Task: estimate the LDA result for the Ti$_{3}$ON (105) surface in Imm2, orthorhombic.
Answer: surface energy γ 2.1 J/m2